Simulation summary

DFT-PBEsol gives C diffusion along the Σ7 (321)[-111] symmetric tilt grain boundary in bcc Mo (remark: the same calculation in r2SCAN missed its lab check) a migration barrier of the interstitial C (along [-111]) of 0.59 eV and a migration barrier of the interstitial C (along [1-45]) of 2.86 eV. DFT-r2SCAN predicts that C diffusion along the Σ5 twist grain boundary on the (001) plane of fcc Cu (remark: this method missed its lab check; may depend on the cell's width) has a migration barrier of the interstitial C (along [-130]) of 0.69 eV.